Calculated properties

According to DFT (r2SCAN), orthorhombic AlCa₂Pt₂ (space group Immm, No. 71) has a 11 component of the elastic stiffness tensor in Voigt notation of 162 GPa, a 12 component of the elastic stiffness tensor in Voigt notation of 69.1 GPa, a 13 component of the elastic stiffness tensor in Voigt notation of 61.6 GPa, a 22 component of the elastic stiffness tensor in Voigt notation of 186 GPa, a 23 component of the elastic stiffness tensor in Voigt notation of 39.7 GPa and a 33 component of the elastic stiffness tensor in Voigt notation of 109 GPa.

At the DFT (r2SCAN) level, monoclinic Cu₂Se₂SiTe₂Zn (space group C2, No. 5) shows a 44 component of the elastic stiffness tensor in Voigt notation of 39.5 GPa, a 55 component of the elastic stiffness tensor in Voigt notation of 27.3 GPa, a 66 component of the elastic stiffness tensor in Voigt notation of 40.5 GPa, a 15 component of the elastic stiffness tensor in Voigt notation of -11.3 GPa, a 25 component of the elastic stiffness tensor in Voigt notation of 1.0 GPa and a 35 component of the elastic stiffness tensor in Voigt notation of 10.5 GPa.

According to DFT (r2SCAN), Mg2ZnO3 (space group Cc) has a 11 component of the elastic stiffness tensor in Voigt notation of 219 GPa, a 12 component of the elastic stiffness tensor in Voigt notation of 99.3 GPa, a 13 component of the elastic stiffness tensor in Voigt notation of 80.1 GPa, a 22 component of the elastic stiffness tensor in Voigt notation of 219 GPa, a 23 component of the elastic stiffness tensor in Voigt notation of 79.5 GPa and a 33 component of the elastic stiffness tensor in Voigt notation of 240 GPa.

At the DFT (r2SCAN) level, ZrTa2Si (space group Cmcm) shows a 11 component of the elastic stiffness tensor in Voigt notation of 258 GPa, a 12 component of the elastic stiffness tensor in Voigt notation of 101 GPa, a 13 component of the elastic stiffness tensor in Voigt notation of 140 GPa, a 22 component of the elastic stiffness tensor in Voigt notation of 337 GPa, a 23 component of the elastic stiffness tensor in Voigt notation of 115 GPa and a 33 component of the elastic stiffness tensor in Voigt notation of 295 GPa.

According to DFT (r2SCAN), Sc5Ge3 (space group P63/mcm) has a 11 component of the elastic stiffness tensor in Voigt notation of 211 GPa, a 12 component of the elastic stiffness tensor in Voigt notation of 52.2 GPa, a 13 component of the elastic stiffness tensor in Voigt notation of 36.5 GPa, a 33 component of the elastic stiffness tensor in Voigt notation of 155 GPa and a 44 component of the elastic stiffness tensor in Voigt notation of 67.8 GPa.

According to r²SCAN+rVV10, monoclinic OSb₂Te₂ (space group C2/m, No. 12) has a 44 component of the elastic stiffness tensor in Voigt notation of 28.5 GPa, a 55 component of the elastic stiffness tensor in Voigt notation of 8.2 GPa, a 66 component of the elastic stiffness tensor in Voigt notation of 8.4 GPa, a 15 component of the elastic stiffness tensor in Voigt notation of -1.7 GPa, a 25 component of the elastic stiffness tensor in Voigt notation of -6.1 GPa and a 35 component of the elastic stiffness tensor in Voigt notation of -5.1 GPa.

At the DFT (r2SCAN) level, monoclinic GePt₂Si (space group P2₁/m, No. 11) shows a 46 component of the elastic stiffness tensor in Voigt notation of -2.0 GPa.

At the r²SCAN+rVV10 level, monoclinic ZrF₄·3H₂O (space group P2₁/c, No. 14) shows a 46 component of the elastic stiffness tensor in Voigt notation of -9.4 GPa.